First-principles data

r2SCAN gives tetragonal ZrRhGa5 (space group P4/mmm) an absorption of a small sphere in water (400 to 700 nm) of 14 μm²/μm³ and an absorption of a small sphere in water (700 to 1350 nm) of 6.0 μm²/μm³.
r2SCAN predicts that hexagonal Ti3Co2Al3 (space group P-62m) has a nearest neighbours (Ti–Co) of 2.50 Å and a nearest neighbours (Co–Al) of 2.65 Å.
r2SCAN gives orthorhombic Sr2LaCu4O8 (space group Cmmm) (remark: elastically unstable) a density of 5.85 g/cm³.
r2SCAN gives tetragonal V2CrPd (space group P4/mmm) an absorption of a small sphere in water (400 to 700 nm) of 11 μm²/μm³ and an absorption of a small sphere in water (700 to 1350 nm) of 4.7 μm²/μm³.
r2SCAN predicts that triclinic Zn3Ga2Al2 (space group P-1) has a resistivity times mean free path along worst axis of 12.7 ×10⁻¹⁶ Ω m².
r2SCAN+U predicts that orthorhombic manganese(II) selenate (MnSeO4) (space group Pmn21) has a gap slope with pressure of -39.7 meV/GPa, a calculated gap slope with log volume of 2.70 eV, a calculated least direct gap slope with log volume of 2.31 eV, a log moment slope with log volume of 0.04 and a hydrostatic bulk modulus of 68.0 GPa.
r2SCAN gives hexagonal La7Ni3 (space group P63mc) a bulk modulus of 42 GPa.
r2SCAN predicts that tetragonal Ti4CrMn5 (space group P4/mmm) has a colour CIELAB (L*) of 73, a colour CIELAB (a*) of 2, a colour CIELAB (b*) of -1 and a colour CIELAB (C*) of 2.
r2SCAN+U gives monoclinic Cs7Co4F15 (space group P21/c) an electron density of states mass of 26 m_e, an effective density of conduction states at 300 K of 3.2e+21 per cm³, a distance to the next conduction band of its spin of 0.00 eV, a hole density of states mass of 26 m_e, an effective density of valence states at 300 K of 3.4e+21 per cm³ and a distance to the next valence band of its spin of 0.00 eV.
r2SCAN+rVV10 predicts that monoclinic SrCa2SnBr8 (space group P2/m) has a mean Bader basin volume (Sr) of 19.4 Å³, a mean Bader basin volume (Ca) of 14.0 Å³, a mean Bader basin volume (Sn) of 23.4 Å³ and a mean Bader basin volume (Br) of 41.5 Å³.
r2SCAN+rVV10 predicts that Tl3Ho3US8 (space group R-3m) has a nearest neighbours (U–S) of 2.72 Å, a nearest neighbours (Ho–S) of 2.73 Å and a nearest neighbours (Tl–S) of 3.22 Å.
r2SCAN shifted to the HSE06 gap gives hexagonal AcZn3N3 (space group P63/m) a refractive index at 589 nm (across c) of 2.61 and a refractive index at 589 nm (along c) of 2.64.
r2SCAN predicts that HfPdGa5 (space group P4/mmm) has an electrons per atom (filled shells, Ga 4p) of 2.0 and a band centre from the Fermi level (filled shells, Ga 4p) of -4.33 eV.
r2SCAN+U predicts that monoclinic Na3V3O8 (space group C2/m) has a volume of 12.6 Å³ per atom.
r2SCAN predicts that orthorhombic NdCu4P2 (space group Pnnm) has a permittivity at 633 nm (ε1) of 4.1 and a permittivity at 633 nm (ε2) of 19.
r2SCAN+U shifted to the HSE06 gap gives La2CoF8 (space group C2/m) a refractive index at 589 nm (perpendicular to the ab plane) of 1.54, a refractive index at 589 nm (along b) of 1.55 and a refractive index at 589 nm (along a) of 1.58.
r2SCAN predicts that orthorhombic Ba2Co4Si5 (space group Cmcm) has a field gradient Vzz (Ba) of 19.9 ×10²¹ V/m², a field gradient's asymmetry (Ba) of 0.17, a quadrupole coupling size (Ba) of 114 MHz and a highest NQR line (Ba) of 57.2 MHz.
r2SCAN predicts that tetragonal KTlRuF6 (space group I-4m2) has a magnetic moment of 0.00 μB per atom.
r2SCAN gives monoclinic Na3In(PO4)2 (space group C2/m) a gap slope with pressure of 57.3 meV/GPa, a calculated gap slope with log volume of -4.59 eV, a calculated least direct gap slope with log volume of -4.59 eV and a hydrostatic bulk modulus of 80.1 GPa.
r2SCAN predicts that rhombohedral Ca2CdIrO6 (space group R-3) has a hole mass (in the ab plane) of 2.1 m_e and a hole mass (along c) of 1.8 m_e.
r2SCAN+U predicts that rhombohedral MgZn2Cr3O8 (space group R-3m) has an electrons per atom (filled shells, Zn 3d) of 9.9, a band centre from the Fermi level (filled shells, Zn 3d) of -5.19 eV, an electrons per atom (filled shells, Cr 3d) of 4.0, a band centre from the Fermi level (filled shells, Cr 3d) of -2.61 eV, an electrons per atom (filled shells, O 2p) of 5.1 and a band centre from the Fermi level (filled shells, O 2p) of -3.67 eV.
r2SCAN+U+rVV10 gives tetragonal Rb2VCl4F (space group P4/mmm) a mean spins with what they induce (V) of 2 μB.
r2SCAN+SOC predicts that trigonal Rb2NaRhCl6 (space group P-3m1) has a valence spin splitting of 0.00 meV, a valence spin splitting coefficient α of 0.00 eV Å, a conduction spin splitting of 0.00 meV and a conduction spin splitting coefficient α of 0.00 eV Å.
r2SCAN predicts that trigonal PtAgTlH6 (space group P312) has a volume of 12.9 Å³ per atom.